DFT results

At the LAK on r²SCAN geometries level, an O atom (bonded to 2 Ga and 1 Zn; 3.27 Å from the defect) at an O vacancy (charge 0; the missing O was bonded to 1 In, 2 Ga and 1 Zn; nearest metals Ga at 1.5 Å, Zn at 1.7 Å, Ga at 2.3 Å, In at 2.3 Å and Ga at 3.5 Å) in amorphous 1:4:1 indium-gallium-zinc oxide (remark: such values missed their lab check; a learned potential made the glass) shows a ¹⁷O quadrupole coupling C_Q (eQV_zz/h) of 4.89 MHz.
According to r²SCAN ΔSCF on r²SCAN+rVV10 geometries, an O atom (in a molecule with no bond to the surface; bonded to C and Si) of intact adsorbed SiMe3(OEt) on (2×2)-O/Ru(0001) (0.25 ML, hcp hollow) (adsorption density 0.99 nm⁻²) (remark: its lab check passed, but had no case like this) has a binding energy of the O 1s photoemission line (zero at the Fermi level, calibrated using one measured line) of 531.75 eV.
At the r²SCAN-D4//ωB97X-D3(BJ) level, the gas-phase conversion of WF6 to W(CH3S)F5 via protonolysis by CH3SH with release of HF (remark: the same calculation in ωB97M-V missed its lab check on activation energies) shows an activation enthalpy at 298 K relative to the separated reactants on the singlet surface of 76.1 kJ/mol.
At the HSE06 level, P vacancy near the interface of coherently strained In0.5Ga0.5P on GaAs(001) (0.7 Å into the In0.5Ga0.5P from interface 1, at a site bonded to 3 Ga + 1 In, Fermi level at the VBM of GaAs, against black P) (remark: one site in one model; includes a wider rearrangement of the stack; not converged with the cell's size; not checked against measurements) shows a defect formation energy in charge state -3 of 6.40 eV.
At the r²SCAN with semicore states level, a Ga atom (bonded to 5 O at 1.86 to 2.06 Å) in In-Ga-O in the amorphous phase (In:Ga at. ratio 2:1) (quenched, defect-free, sample ID 3) (remark: such values missed their lab check; a learned potential made the glass) shows a ⁷¹Ga QCC (C_Q) of 27.8 MHz.
At the PBEsol on rescaled r²SCAN geometries level, an excess nitrogen atom in a-TaC (averaged over cells, 50% occupancy of the most stable site in equilibrium with ideal N2 gas) (remark: not checked against measurements; the glass itself settled at a site, which makes this unsure; a cell of the glass isn't fully settled; a most stable site has a host atom moved to another place, and a lower one may have been missed; a site's energy may be too low, if the glass itself settled; a learned potential made the glass) shows a common logarithm of the gas pressure p (bar) at 25 °C of -61.4, a common logarithm of the gas pressure p (bar) at 100 °C of -47.2 and a common logarithm of the gas pressure p (bar) at 400 °C of -22.3.
At the rev-vdW-DF2 on r²SCAN+rVV10 geometries level, the reaction Al-O + H2 → Al-H + H-O of one molecule with one Al-O bond in amorphous HfAl2O5 (at one 1.82 Å bond picked as typical, with the attacked Al bonded to 5 O, and the leaving O to 3 Al at angles of 98° and 132° to the bond) (remark: the same calculation in r2SCAN+rVV10 missed its lab check on reaction energies; a learned potential made the glass; other bonds change too; the search is unsure in glasses with a metal; the attacked bond doesn't fully break) shows a reaction energy relative to the gas-phase molecule and the pristine glass (negative = exothermic) of 1.60 eV.
At the r2SCAN level, an added Mg atom in a-WO3 (charge state q = +2, lowest-energy site per supercell, averaged over supercells) (remark: a learned potential made the glass) shows a Q_B(Mg) of 1.79 e and a total spin magnetic moment of 0.0 Bohr magnetons.
According to optB88-vdW//rev-vdW-DF2, *CH3CH2I → *CH2CH2I + *H on C6H6*-precovered Mo(110), 1.7 C6H6* nm⁻² (cell cross-section 1.75 nm^2) (remark: the same calculation in rev-vdW-DF2 missed its lab check on clean surfaces' barriers; any barrier to entering the layer is left out; the saddle is mainly another motion than the bond's breaking; a reactant or product has no intact minimum; further bonds break past the saddle) has an apparent activation barrier, referenced to the gas-phase reactant of -1.33 eV.
At the HSE06 level, vanadium (V, which isn't a vacancy) on Ti's site in rutile TiO2 [P42/mnm] (net spin 1 μB at charge 0 and 2 μB at charge -1) (remark: depends on the cell's size; such barriers missed their lab check, and real ones can be far lower) shows an E_b,n (classical, CC diagram, q = 0 before capture) of 0.00 eV and a Marcus electron-capture barrier, q = 0 of 0.00 eV.
According to HSE06 on r²SCAN geometries, a Zn atom (bonded to 4 O and 1 H; to 4 O without the defect; 1.68 Å from the defect) at interstitial H (charge -1; as H on metal; nearest metals Zn at 1.6 Å, Zn at 1.7 Å, Zn at 2.8 Å, Zn at 3.1 Å and Zn at 3.2 Å) in In-Zn-O in the amorphous phase (In:Zn at. ratio 1:3) (remark: such values missed their lab check; a learned potential made the glass; usually not the lowest form at this charge; includes a lasting rearrangement of the glass) has a C_Q(⁶⁷Zn) of 18.2 MHz.
According to DD-RSH-CAM, Mg-site Ir in MgZn3Se4 [P-43m, No. 215] (ordered phase of the alloy) (remark: spin-orbit coupling matters here, and is left out; less sure for a partly filled d or f shell; a charge may not be stable) has an E(+3/+2) - E_VBM of 0.07 eV and an E_CBM - E(+3/+2) of 3.30 eV.
At the r²SCAN+rVV10 level, an F atom (bonded to Si, and to Hf of the surface) of intact adsorbed SiF4 on aminated monoclinic HfO2(001), with 3.8 bridging NH2 and 3.8 bridging OH per nm² (coverage 0.95 per nm²) (remark: the surface is metastable, as it has a lower form) shows an internuclear distance of the fluorine-silicon bond of 1.81 angstrom, an adsorbate–substrate bond distance d(F–Hf) of 2.24 angstrom and a height z (z = 0 at the top heavy atom of the adsorbate-free surface) of 0.8 angstrom.
According to HSE06 on r²SCAN+rVV10 geometries, indium-doped HfO2 in the polar Pca2_1 phase, In on 6.25% of cation sites with compensating V_O on 1.56% of O sites (coherent with the (111) plane of the polar phase at 0% biaxial strain, in its own most stable orientation, one SQS supercell (Hf30In2O63)) (remark: not checked against measurements) has a relative energy with respect to the ferroelectric Pca2_1 film of 0.0 meV per formula unit.
At the r²SCAN+rVV10 level, the reaction O-SbCl2* + H2S → O-SbCl(SH)* + HCl (co-reactant's ligand exchange; following O-H* + SbCl3 → O-SbCl2* + HCl; the grafted Sb is bonded to one O of the surface) on α-cristobalite SiO2(101) surface with a single-silanol density of 4.9 nm⁻² (periodic surface cell, 1.63 nm²) shows a new Sb-S bond length in the product of 2.48 angstrom.
At the r²SCAN on HSE06 geometries level, the H interstitial neighboring the H interstitial in α-quartz germanium oxide [P3121, No. 152] (charge +1, spin 1/2, about C1 symmetry, nucleus: H with 1 O at 0.98 Å, part of the defect, 2.81 Å from the atom with the most spin) (remark: this charge is never the stable one) shows an isotropic component of the ¹H hyperfine tensor of 27.1 MHz, a ¹H dipolar hyperfine coupling T (A∥ = a_iso + 2T) of 6.17 MHz and a spin-up minus spin-down electron count in the atom's Voronoi cell of 0.019 electrons.
At the HISS level, an O interstitial in cubic yttrium(III) oxide [Ia-3, No. 206] (overall spin moment 0 μB when the defect charge is 0, 1 μB when it is -1, metastable arrangement when it is 0) (remark: a lower electronic state was found; one charge is never the lowest (negative U); one vibration describes it poorly; the host also self-traps holes; from an extrapolated curve; such barriers missed their lab check, and real ones can be far lower) shows a Marcus activation energy for hole capture by the defect in charge state -1 of 0.12 eV.
At the r2SCAN level, Ga_In at the P core of the 90° Shockley partial dislocation in InP (indium monophosphide) [F-43m, No. 216] (Burgers vector 1/6⟨112⟩, line along ⟨110⟩, glide plane (111), core structure: glide set, with the double-period reconstruction, one defect per 16.7 Å of line) shows a distance between gallium and its closest atom in the bulk, charge 0 of 2.40 angstrom, a Löwdin partial charge of Ga in the bulk for the 0 charge state of 0.15 e and a defect-induced volume change upon relaxation in the bulk, charge 0 of -12.1 Å³.
At the HSE06 level, In substituting for S in free-standing monolayer 1T-SnS2 (remark: the same atoms are lower as another defect; such sites, shapes and spins missed their lab check) shows a height of indium above the surface atomic plane of the 2D layer (charge state 0) of 1.59 angstrom, a Bader charge of the In atom in charge state 0 of 0.65 e, a net spin magnetic moment (q = -1) of 0.0 Bohr magnetons, a d(In–S) to the nearest neighbour at q = -1 of 2.90 angstrom, a height of indium above the surface atomic plane of the 2D layer (charge state -1) of 1.35 angstrom and a Bader charge of the In atom in charge state -1 of 0.59 e.
According to r2SCAN, a Ga atom (bonded to 4 O; 3.92 Å from the defect) at interstitial H (charge -1; as a hydroxyl; nearest metals Zn at 2.5 Å, In at 2.5 Å, Zn at 2.5 Å, In at 2.6 Å and Zn at 2.6 Å) in amorphous phase of InGaZnO4 (3 K/ps quench) (remark: not checked against measurements; a learned potential made the glass; it may ionize in a larger cell; metals trap two of the electrons, and in HSE06 such forms are almost never as stable as charge +1; includes a lasting rearrangement of the glass; without the cell's charged background, about 0.2 eV higher per unit of positive charge; with the core hole its sign may differ) has an initial-state Ga 1s core-level binding energy shift relative to the Ga average in the defect-free film of -0.11 eV and an initial-state Ga 1s core-level binding energy shift relative to the same atom in the defect-free structure of -0.21 eV.
According to ωB97M-V/C-PCM//B3LYP-D4, the wet-etch step in which HF and H3O⁺ in water jointly break the Ge-O bond of the SiGe cluster model Ge(SiH3)3-OH (associative route in 1 M pre-associated etchant with 3 extra explicit solvent waters) (remark: this method missed its lab check) has a Gibbs free energy of the reactant complex relative to the separated reactants at 25 °C of 8.0 kJ/mol, a free energy of the adduct intermediate relative to the isolated reactants at 25 °C of 5.9 kJ/mol and a ΔG of the product complex vs. separated reactants (25 °C) of 0.8 kJ/mol.
According to r²SCAN + T-matrix, substitutional Ti in cubic diamond (carbon) (charge state -1, 1 unpaired electron) (remark: not checked against measurements; leaves out scattering by the defect's spin or reorientation; rough, as its electronic state depends on the k-points) has a lowest resonant phonon-scattering frequency, sharp or broad, from the scattering phase shifts of 5.2 THz.
According to RPBE//rev-vdW-DF2, Rh(CH2CHCH2)(CO)2* on Al/Rh-terminated RhAl(110) precovered with 15.8 Al*/nm² (cell cross-section 1.01 nm^2) (remark: the same calculation in rev-vdW-DF2 missed its lab check on clean surfaces; the surface itself rearranges) has a binding energy to the surface (negative if bound) of -0.48 eV.
According to PBEsol on r²SCAN geometries, Sn_Nb in a-NbN (average over sites) (remark: not checked against measurements; a learned potential made the glass; sites were chosen for an easy hop of the host's atom) has a vacancy-mediated migration barrier into an adjacent Nb vacancy of 0.72 eV.
According to PW6B95-D3(BJ)//ωB97X-D3(BJ), the gas-phase ligand exchange Mo(CH2CHCH2)Cp(CO)2 + GeH4 → MoHCp(CO)2 + GeH3CH2CHCH2 (remark: not checked against measurements) has a ΔH_rxn at 298 K of 162.2 kJ/mol.
According to RPBE//rev-vdW-DF2, the reaction Co(tmeda)Cl2* → Co(tmeda)Cl* + Cl* on Si-terminated CoSi2(111) precovered with 5.4 CH3 per nm² (1.49 nm² cell, tmeda: tetramethylethylenediamine) (remark: the surface itself rearranges; the barrier may be too low, as DFT didn't follow the whole path; any barrier to entering the layer is left out; the top lies below the separated reactants or products) has an apparent activation barrier, referenced to the gas-phase reactant of -0.01 eV.
At the r²SCAN+rVV10 on r²SCAN geometries level, cleavage on the (211) plane of FeAl [Pm-3m] (a cut that shares one atomic plane's atoms between the two sides, with Al outermost on one side and Fe on the other) (remark: not checked against measurements) shows a work of cleavage into two relaxed (1×1) surfaces of 5.77 J/m².
At the r²SCAN with HSE06 band edges + a polaron self-interaction correction level, Y-site Sr in YAl3N4 [Cm, No. 8] (ordered phase of the alloy) (remark: such peaks were too low in GaN; this method missed its lab check on levels) shows an emission maximum assuming radiative electron capture by a center of charge 0 of 1.83 eV.
At the transition-state theory on PBEsol with r²SCAN+rVV10's prefactor level, a single Ti adatom at a square-microfacet (A-type) step on the Mg(0001) surface (remark: the same calculation in r2SCAN+rVV10 missed its lab check on barriers; the adatom is metastable, as it's lower once it enters or rearranges the surface; only a scale, as the barrier is under 3 kT) shows an intralayer hop rate per path on the terrace, 25 °C of 5.9e+11 s⁻¹, an intralayer hop rate per path on the terrace, 100 °C of 7.5e+11 s⁻¹, an intralayer hop rate per path on the terrace, 250 °C of 9.8e+11 s⁻¹ and an intralayer hop rate per path on the terrace, 400 °C of 1.1e+12 s⁻¹.
At the LC-ωPBE-D3(BJ)/SMD//B3LYP-D4 level, the cleavage of the Ti-O bond in Ti(OH)3-OSi(OH)3 (a model cluster for Ti silicate) by aqueous HCl (reactants plus 3 explicit H2O, preformed etchant complex conc. 1 M, incoming group attaches to the metal first) (remark: this method missed its lab check; the change with temperature is unreliable; the metal has fewer neighbors than in many solids, so may react far more easily than its film; the metal may hold too few waters; ωB97M-V's barriers on metals are below measured ones; forms with a further bridge, which can be much lower, were left out) shows a decadic logarithm of the Eyring–Polanyi rate per bond in s⁻¹ at 80 °C with the pre-formed etchant complex at 1 mol dm⁻³ of 8.2.
According to r2SCAN, PtAl2 (platinum dialuminide) [Fm-3m, No. 225] (fluorite structure, (111)[1-10] shear, other stress components relaxed) (remark: past the first instability in r2SCAN) has a change in volume when sheared to 10.5% strain of -0.2 %, a change in volume when sheared to 11.4% strain of -0.3 %, a change in volume when sheared to 12.2% strain of -0.3 % and a change in volume when sheared to 14% strain of -0.6 %.
According to r2SCAN, H at the coincidence boundary between Cu (111) and W (110) (interstitial solute at its most stable position, 1.11 nm² of interface per solute, lattices rotated 5.3° and matched at 10:8 surface cells, imposed tungsten strains -0.3% and -2.3%) (remark: not checked against measurements; an idealized interface, with no sites tried inside the W) has a solute segregation energy, referenced to an interstitial site in bulk Cu (negative values favour segregation) of -0.30 eV.